First-principles data

a-InGaZnO<sub>4</sub> cooled at a rate of 3 × 10¹² K/s, Zn atom (bonded to 4 O at 1.97 to 1.99 Å), defect-free quenched configuration #1 / r2SCAN with semicore states (remark: such values missed their lab check; a learned potential made the glass) / ⁶⁷Zn quadrupolar coupling constant C_Q: -17.8 MHz
amorphous In-Ga-Zn-O (In:Ga:Zn = 1:3:6), Zn atom (bonded to 4 O at 1.97 to 2.06 Å), defect-free quenched configuration #1 / r2SCAN with semicore states (remark: such values missed their lab check; a learned potential made the glass) / ⁶⁷Zn quadrupolar coupling constant C_Q: 23.9 MHz